Calculated properties

With ωB97M-V//ωB97X-D3(BJ), we obtain for gaseous SnOF2 (name: difluorooxotin) (remark: not checked against measurements) a vertical ionization energy of 11.09 eV, an adiabatic ionization energy of 10.70 eV, a vertical electron affinity of 1.77 eV and an adiabatic electron affinity of 3.11 eV.
With r2SCAN-D4//ωB97X-D3(BJ), we obtain for gaseous AlCl3(py) (name: trichloro(pyridine)aluminium) (remark: not checked against measurements) a vertical ionization energy of 9.72 eV, an adiabatic ionization energy of 9.53 eV, a vertical electron affinity of 0.97 eV, an adiabatic electron affinity of 1.49 eV and an anion vertical detachment energy of 1.75 eV.
Calculations on gaseous Zn(nBu) (name: butylzinc) with r2SCAN-D4//ωB97X-D3(BJ) (remark: not checked against measurements) yield a vertical ionization energy of 7.05 eV, an adiabatic ionization energy of 6.81 eV, a vertical electron affinity of 0.61 eV, an adiabatic electron affinity of 0.70 eV and an anion vertical detachment energy of 0.78 eV.
With CCSD(T)//ωB97X-D3(BJ), we obtain for gaseous SeO2(OH) (name: hydroxodioxoselenium) (remark: not checked against measurements) a vertical ionization energy of 11.29 eV, an adiabatic ionization energy of 10.21 eV, a vertical electron affinity of 3.47 eV, an adiabatic electron affinity of 3.96 eV and an anion vertical detachment energy of 4.25 eV.
Calculations on gaseous GaH(NH2)2 (name: diamidohydridogallium) with ωB97M-V//ωB97X-D3(BJ) yield a vertical ionization energy of 9.19 eV.
With B2GP-PLYP-D3(BJ)//ωB97X-D3(BJ), we obtain for gaseous SiF4(NMe3) (name: tetrafluoro(trimethylamine)silicon) (remark: not checked against measurements) a vertical ionization energy of 11.25 eV and an adiabatic ionization energy (the cation is in loosely held pieces) of 8.04 eV.
With CCSD(T)//ωB97X-D3(BJ), we obtain for gaseous RhF3 (name: rhodium trifluoride) (remark: not checked against measurements) a vertical ionization energy of 11.64 eV and a vertical electron affinity of 3.09 eV.
Calculations on gaseous WF2Cl3 (name: trichlorodifluorotungsten) with ωB97M-V//ωB97X-D3(BJ) (remark: not checked against measurements) yield a vertical ionization energy of 9.38 eV, an adiabatic ionization energy of 8.81 eV, a vertical electron affinity of 2.79 eV, an adiabatic electron affinity of 3.20 eV and an anion vertical detachment energy of 3.62 eV.
Calculations on gaseous Rh(C2H4)2 (name: bis(ethylene)rhodium) with B2GP-PLYP-D3(BJ)//ωB97X-D3(BJ) (remark: not checked against measurements) yield a vertical ionization energy of 7.23 eV, a vertical electron affinity of 1.38 eV, an adiabatic electron affinity of 1.31 eV and an anion vertical detachment energy of 1.50 eV.
With PBE0-D3(BJ)//ωB97X-D3(BJ), we obtain for gaseous PMe2(iPr) (name: isopropyldimethylphosphine) a vertical ionization energy of 8.17 eV.
Calculations on gaseous CrH (name: chromium monohydride) with CCSD(T)//ωB97X-D3(BJ) (remark: not checked against measurements) yield a vertical ionization energy of 7.61 eV, an adiabatic ionization energy of 7.58 eV and a vertical electron affinity of 0.49 eV.
With r2SCAN-D4//ωB97X-D3(BJ), we obtain for gaseous ReO3 (name: rhenium trioxide) a vertical ionization energy of 11.17 eV.
Calculations on gaseous Si(NHtBu) (name: (tert-butylamido)silicon) with CCSD(T)//ωB97X-D3(BJ) (remark: not checked against measurements) yield a vertical ionization energy of 6.39 eV and an adiabatic ionization energy of 6.28 eV.
Calculations on gaseous IrCp(OH2) (name: aqua(cyclopentadienyl)iridium) with ωB97M-V//ωB97X-D3(BJ) (remark: not checked against measurements; a ground state's spin is unsure) yield a vertical ionization energy of 5.91 eV, an adiabatic ionization energy of 5.68 eV and an adiabatic electron affinity (the anion is in loosely held pieces) of 0.64 eV.
With PBE0-D3(BJ)//ωB97X-D3(BJ), we obtain for gaseous Ti(CF3)Cl3 (name: trichloro(trifluoromethyl)titanium) (remark: not checked against measurements) a vertical ionization energy of 11.12 eV, an adiabatic ionization energy (the cation is rearranged) of 10.10 eV, a vertical electron affinity of 2.50 eV, an adiabatic electron affinity of 3.05 eV and an anion vertical detachment energy of 3.52 eV.
With r2SCAN-D4//ωB97X-D3(BJ), we obtain for gaseous SbHF (name: fluorohydridoantimony) (remark: not checked against measurements) a vertical ionization energy of 8.84 eV, an adiabatic ionization energy of 8.80 eV, a vertical electron affinity of 1.21 eV, an adiabatic electron affinity of 1.30 eV and an anion vertical detachment energy of 1.34 eV.
Calculations on gaseous Ir(C4H6) (name: (butadiene)iridium) with CCSD(T)//ωB97X-D3(BJ) (remark: not checked against measurements) yield a vertical ionization energy of 6.49 eV, an adiabatic ionization energy of 6.27 eV, a vertical electron affinity of 0.56 eV, an adiabatic electron affinity of 1.22 eV and an anion vertical detachment energy of 1.30 eV.
With ωB97M-V//ωB97X-D3(BJ), we obtain for gaseous InBrI (name: bromoiodoindium) (remark: not checked against measurements) a vertical ionization energy of 8.39 eV, an adiabatic ionization energy of 7.58 eV and an adiabatic electron affinity of 3.29 eV.
Calculations on gaseous AlMe(hfac) (name: (hexafluoroacetylacetonato)(methyl)aluminium) with r2SCAN-D4//ωB97X-D3(BJ) (remark: not checked against measurements) yield a vertical ionization energy of 7.37 eV, an adiabatic ionization energy of 7.02 eV and a vertical electron affinity of 0.75 eV.
With ωB97M-V//ωB97X-D3(BJ), we obtain for gaseous P(O)H2 (name: dihydridooxophosphorus) (remark: not checked against measurements) a vertical ionization energy of 9.75 eV, an adiabatic ionization energy of 8.89 eV, a vertical electron affinity of 1.40 eV, an adiabatic electron affinity of 1.88 eV and an anion vertical detachment energy of 2.14 eV.
Calculations on gaseous InH2(SiMe3) (name: dihydrido(trimethylsilyl)indium) with PBE0-D3(BJ)//ωB97X-D3(BJ) (remark: not checked against measurements) yield a vertical ionization energy of 8.42 eV, an adiabatic ionization energy (the cation is in loosely held pieces) of 6.48 eV, a vertical electron affinity of 0.50 eV, an adiabatic electron affinity of 0.71 eV and an anion vertical detachment energy of 1.24 eV.
With ωB97M-V//ωB97X-D3(BJ), we obtain for gaseous LuBr (name: lutetium monobromide) (remark: not checked against measurements) a vertical ionization energy of 7.24 eV and an adiabatic ionization energy of 7.19 eV.
With r2SCAN-D4//ωB97X-D3(BJ), we obtain for gaseous Hf(MeCp)Me (name: methyl(methylcyclopentadienyl)hafnium) (remark: not checked against measurements) a vertical ionization energy of 6.38 eV, an adiabatic ionization energy of 5.78 eV, a vertical electron affinity of 0.41 eV, an adiabatic electron affinity of 0.46 eV and an anion vertical detachment energy of 0.43 eV.
Calculations on gaseous Cu(acac)(NH3) (name: (acetylacetonato)(ammine)copper) with PBE0-D3(BJ)//ωB97X-D3(BJ) (remark: not checked against measurements; the double hybrid and the other functionals disagree) yield a vertical ionization energy of 6.76 eV and an adiabatic ionization energy of 6.35 eV.
With B2GP-PLYP-D3(BJ)//ωB97X-D3(BJ), we obtain for gaseous Ni(acac) (name: (acetylacetonato)nickel) (remark: not checked against measurements) a vertical ionization energy of 7.85 eV, an adiabatic ionization energy of 7.71 eV, a vertical electron affinity of 0.12 eV, an adiabatic electron affinity of 0.26 eV and an anion vertical detachment energy of 0.54 eV.
Calculations on gaseous NbOF (name: fluorooxoniobium) with PBE0-D3(BJ)//ωB97X-D3(BJ) (remark: not checked against measurements) yield a vertical ionization energy of 8.14 eV, an adiabatic ionization energy of 8.04 eV and a vertical electron affinity of 1.15 eV.
With r2SCAN-D4//ωB97X-D3(BJ), we obtain for gaseous SiH3Br (name: bromosilane) (remark: this method's mean absolute error is over its lab check's limit) a vertical ionization energy of 10.64 eV.
Calculations on gaseous SnCl3I (name: trichloroiodotin) with r2SCAN-D4//ωB97X-D3(BJ) (remark: not checked against measurements) yield a vertical ionization energy of 10.15 eV, an adiabatic ionization energy of 9.81 eV and an adiabatic electron affinity of 2.77 eV.
With ωB97M-V//ωB97X-D3(BJ), we obtain for gaseous CoCp2 (name: bis(cyclopentadienyl)cobalt) (remark: the double hybrid and the other functionals disagree; a ground state's spin is unsure) a vertical ionization energy of 5.74 eV and an adiabatic ionization energy of 5.57 eV.
Calculations on gaseous FeOF2 (name: difluorooxoiron) with B2GP-PLYP-D3(BJ)//ωB97X-D3(BJ) (remark: not checked against measurements; spin-contaminated; an electronic state is unsure) yield a vertical ionization energy of 11.71 eV and a vertical electron affinity of 3.76 eV.
Calculations on gaseous Ta(NtBu)F3 (name: (tert-butylimido)trifluorotantalum) with r2SCAN-D4//ωB97X-D3(BJ) (remark: not checked against measurements) yield a vertical ionization energy of 9.40 eV, an adiabatic ionization energy of 8.84 eV, an adiabatic electron affinity of 0.64 eV and an anion vertical detachment energy of 2.04 eV.
Calculations on gaseous InMe2(SMe) (name: (methanethiolato)dimethylindium) with r2SCAN-D4//ωB97X-D3(BJ) (remark: not checked against measurements) yield a vertical ionization energy of 8.43 eV, an adiabatic ionization energy of 7.90 eV, an adiabatic electron affinity of 0.65 eV and an anion vertical detachment energy of 1.40 eV.